Formula	Space group	Functional	Orbital moments (spins along c, Co) [μB]	Orbital moments (spins along a, Co) [μB]
tetragonal CoCu2Al3	P4/mmm, no. 123	r2SCAN+SOC	0.025	0.025